Computed values

Q: What does HSE06 give for a N-site vacancy (V_N) in gallium nitride (charge 0, spin 1/2, about Cs symmetry, nucleus: Ga with 4 N at 1.94 to 1.95 Å, 3.2 Å from the atom with the most spin) (remark: the isotropic part lacks core polarization)?
A: The isotropic hf interaction constant a of ⁶⁹Ga is 66.8 MHz and the axial hyperfine coupling constant b of ⁶⁹Ga (with A∥ = a + 2b) is 4.32 MHz.

Q: What does HSE06 give for As incorporated on the O sublattice (As_O) in monoclinic gallium oxide (charge +2, spin 1/2, on the O site with 3 Ga at a mean 1.91 Å, about C1 symmetry, nucleus: Ga with 5 O at 1.91 to 2.07 Å and 1 As at 2.48 Å, 2.48 Å from the atom with the most spin) (remark: this charge is never the stable one; the isotropic part lacks core polarization)?
A: The isotropic hf interaction constant a of ⁶⁹Ga is 210 MHz and the axial hyperfine coupling constant b of ⁶⁹Ga (with A∥ = a + 2b) is 18.5 MHz.

Q: What does r²SCAN on HSE06 geometries give for a vacancy–N defect pair (V_Ga–N_As) in gallium arsenide (charge -2, spin 1/2, about C1 symmetry, nucleus: Ga with 4 As at 2.46 to 2.50 Å, 2.47 Å from the atom with the most spin) (remark: the isotropic part lacks core polarization; in a test radical the isotropic part was over 25% off the all-electron value)?
A: The isotropic hf interaction constant a of ⁶⁹Ga is 27.2 MHz and the axial hyperfine coupling constant b of ⁶⁹Ga (with A∥ = a + 2b) is 9.99 MHz.

Q: What does PBEsol on HSE06 geometries give for a Ga-site vacancy (V_Ga) in gallium phosphide (charge -1, spin 1, about C3v symmetry, nucleus: Ga with 4 P at 2.36 to 2.37 Å, 4.61 Å from the atom with the most spin, mean of 3 alike) (remark: the isotropic part lacks core polarization)?
A: The isotropic hf interaction constant a of ⁶⁹Ga is -4.59 MHz and the axial hyperfine coupling constant b of ⁶⁹Ga (with A∥ = a + 2b) is -0.12 MHz.

Task: estimate the PBEsol on HSE06 geometries result for Mn on Ga's site in InGaZnO4 (P2/m) (Ga and Zn ordered in rows, charge 0, spin 2, about Cs symmetry, nucleus: Ga with 5 O at 1.87 to 2.18 Å, 3.33 Å from the atom with the most spin, mean of 2 alike) (remark: the isotropic part lacks core polarization).
Answer: isotropic hf interaction constant a of ⁶⁹Ga 19.1 MHz and axial hyperfine coupling constant b of ⁶⁹Ga (with A∥ = a + 2b) 0.76 MHz

Q: What does r²SCAN on HSE06 geometries give for Ga on Si's site next to interstitial H in α-quartz SiO2 (P3221) (charge -1, spin 1/2, about C1 symmetry, nucleus: Ga with 3 O at 1.82 to 1.93 Å, part of the defect and with the most spin) (remark: this charge is never the stable one; the isotropic part lacks core polarization; in a test radical the isotropic part was over 25% off the all-electron value)?
A: The isotropic hf interaction constant a of ⁶⁹Ga is 4452 MHz and the axial hyperfine coupling constant b of ⁶⁹Ga (with A∥ = a + 2b) is 92.0 MHz.